First-principles data

GaN (000-1) face covered with adsorbed hydrogen, reaction SiH4(g) + H* → SiH3* + H2(g) (exchange with a surface group; the molecule's H atom bonds to the surface group's H atom, and the rest of the molecule stays on the surface) at a surface N atom, θ_H = 0.75 ML, cell area 1.05 nm² | transition-state theory on rev-vdW-DF2//r2SCAN+rVV10 (remark: not checked against measurements) | log10 of the rate in s⁻¹ per unoccupied site for gas-phase reactant at 1 Torr crossing the barrier at 700 °C 0.6 | log10 of the rate in s⁻¹ per unoccupied site for gas-phase reactant at 1 Torr crossing the barrier at 900 °C 1.0 | log10 of the rate in s⁻¹ per unoccupied site for gas-phase reactant at 1 Torr crossing the barrier at 1100 °C 1.3 | log10 of the rate constant in s⁻¹ from the adsorbed state at 700 °C 9.4
B4 ZnO, molybdenum-on-zinc substitution (Mo_Zn), defects of charge +4 at 1×10²⁰ cm⁻³, no scattering by free electrons or holes, mean over crystal directions | HSE06 (partly with r2SCAN force constants) + T-matrix and Boltzmann transport (remark: the same calculation in r2SCAN missed its lab check on dopants that give free carriers; the defect's scattering is probably a little low; the change in the bonds probably reaches beyond the atoms calculated; rough, as an atom is too loosely held to be harmonic) | reduction in lattice thermal conductivity at 300 K 65 % | Δ(1/κ) at 300 K 35 m K/kW
otherwise H-covered Si(001) with a (2×1) reconstruction, reaction PH2* + H* → PH* + H2(g) (elimination from an adsorbed fragment; the group's H leaves with the other site's H) at the two atoms of one dimer (Ge-PH2 and Ge-H), surface supercell of 2.36 nm² | HSE06-D3(BJ)//r2SCAN+rVV10 (remark: not checked against measurements; a spin crossing wasn't calculated) | activation barrier 2.19 eV | effective energy barrier including the desorption step (largest climb from any state to any later state) 2.19 eV
V_O + 2 F near the a-HfO2/a-In2O3 interface, 1.0 Å into the a-HfO2 from interface 1 | hybrid DFT (HSE06) (remark: one site in one model; shallow levels aren't counted) | lowest-formation-energy charge state across the whole amorphous In2O3 band gap 0.00 e
InGaZnO4 (P2/m, monoclinic), vacancy-hydrogen pair (V_Ga–H_i), Ga and Zn ordered in rows, charge -2, Cs symmetry, atom: the defect's H, with 1 O as neighbours | DFT (r2SCAN) | H...O separation to the closest acceptor toward which the O-H bond is directed 2.07 Å | oxygen–oxygen distance from the donor to the closest acceptor that its O–H bond points towards 2.91 Å | donor–hydrogen–acceptor angle for O–H and the nearest acceptor it faces (O) 142 degrees
amorphous In-Ga-Zn oxide (In:Ga:Zn = 1:1:2), Zn atom (bonded to 4 O; 3.78 Å from the defect) at an O vacancy holding one H (charge +1; as H on metal; the missing O was bonded to 1 In, 1 Ga and 2 Zn; nearest metals Zn at 2.0 Å, Zn at 2.0 Å, In at 2.2 Å, Ga at 2.5 Å and Zn at 3.4 Å) | LAK on r2SCAN geometries (remark: such values missed their lab check; a learned potential made the glass) | zinc-67 quadrupolar coupling C_Q -20.0 MHz
H-precovered GaN(0001), reaction site excepted, reaction CH3* + H* → CH4(g) (recombinative desorption) at two neighbouring top atoms (Al-CH3 and Ga-H), θ_H = 0.75 ML, cell area 1.05 nm² | r2SCAN+rVV10 (remark: this method missed its lab check on barriers) | activation barrier 2.23 eV
4H-SiC, chromium-on-silicon substitution (Cr_Si), 4H polytype, charge 0, spin 1, on the quasi-cubic site of Si, about C3v symmetry, nucleus: C with 4 Si at 1.88 to 1.89 Å, 3.64 Å from the atom with the most spin, mean of 6 alike | hybrid DFT (HSE06) | smallest-magnitude principal value of the ¹³C hyperfine tensor -0.13 MHz | A(¹³C) principal value (second largest in magnitude) -0.23 MHz | ¹³C hyperfine tensor eigenvalue with the largest absolute value 1.22 MHz | core-polarization contribution to the ¹³C isotropic hyperfine coupling constant 0.02 MHz
ferroelectric orthorhombic ZrO2, titanium-on-zirconium substitution (Ti_Zr) | r2SCAN with HSE06 band edges (remark: less sure for a partly filled d or f shell; the host's gap may be too narrow; this method missed its lab check) | acceptor ionization energy (0/−) 4.02 eV | acceptor level (0/−) below Ec 1.48 eV | double acceptor level (−/2−) above Ev 4.84 eV | double acceptor level (−/2−) below Ec 0.66 eV
clean (110) facet of W, reaction CH3O3S* + H2 → MeSO3H + H* at a full inhibitor layer of methanesulfonic acid (bound by MeSO3H → CH3SO3* + ½ H2; 6.1 per nm²), supercell area of 1.48 nm² | rev-vdW-DF2//r2SCAN+rVV10 (remark: r2SCAN+rVV10 missed its lab check on layers' densities and losses) | reaction energy with the products still adsorbed, referenced to the separated reactants 0.62 eV | overall energy change of reaction from isolated reactants to isolated products 1.09 eV | desorption energy E_des of the gas-phase product 0.47 eV
amorphous SiO2 with 4.1 OH per nm², reaction O-H* + HfCp2Cl2 → O-Hf(C5H5)2Cl* + HCl (HfCp2Cl2 = dichlorobis(cyclopentadienyl)hafnium) at a full inhibitor layer of (dimethylamino)trimethylsilane (bound by SiMe3(NMe2) + H* → SiC3H9* + C2H7N; 2.8 per nm²), less one molecule per cell,, 1.45 nm² cell | rev-vdW-DF2//r2SCAN+rVV10 (remark: not checked against measurements; one patch of a glass that a learned potential made; the slab has a lower form) | ΔE‡ relative to the separated reactants 0.80 eV | Ea from the adsorbed state 1.56 eV | increase in TS energy caused by the inhibitor, relative to the uninhibited surface, each at its best site 1.09 eV | reaction energy with the products still adsorbed, referenced to the separated reactants 0.73 eV | overall energy change of reaction from isolated reactants to isolated products 1.04 eV
CH3C(CH3)CHC(CH3)CH3 on Ru(0001) | r2SCAN+rVV10//rev-vdW-DF2 (remark: the same calculation in rev-vdW-DF2 missed its lab check; some starts fell apart, so it may be short-lived) | ΔEf [CH4(g)/H2(g) reference] 4.10 eV